| formula | space group | functional | remark | result |
|---|---|---|---|---|
| Mo3PtSe8 | R-3 | HSE | - | magnetic moment per atom 0.34 Bohr magnetons per atom |
| YZnBC | P4/nmm | r²SCAN | - | density 5.555 g/cm^3; average nearest-neighbor distance 1.910 Å; cell parameter a 3.617 Å; lattice constant c 8.094 Å; Zn-site bond length averaged over the 4 nearest neighbours 2.318 Å |
| Ba2HfSe4 | I4/mmm | GGA-PBEsol | - | ΔH_f -1.74 eV/atom |
| WCo3In2 | P4/mmm | PET-OMat-S (machine-learned potential) | without LO-TO splitting | highest phonon wavenumber at q = 0 (without LO–TO splitting) 211 cm⁻¹ |
| In5PAs3Sb | Imm2 | SCAN+rVV10 | - | ΔH_f -0.24 eV/atom |
| BiSO | I4/mmm | GGA-PBEsol | - | elastic constant C33 115.6 GPa; elastic constant C44 4.88 GPa; ν_VRH 0.378 |
| CuTiF6 (copper(II) hexafluorotitanate) | Fm-3m | MS1 | - | density of electronic states g(E) within roughly 0.2 eV on either side of the Fermi level 0.469 states/eV per atom; spin polarization ratio near the Fermi energy -100 %; maximum local spin moment 0.834 Bohr magnetons |
| MgAuSb | F-43m | PET-OMat-S (machine-learned potential) | - | bulk modulus B_0 62 GPa |